Calculated properties

Sr4CrFeO6 (C2/m, #12) | r2SCAN meta-GGA (remark: not the ground state; doubtful: the run may have ended in a false, metastable or unconverged electronic or spin state) | mean distance from Fe to its 4 nearest neighbours: 1.902 Å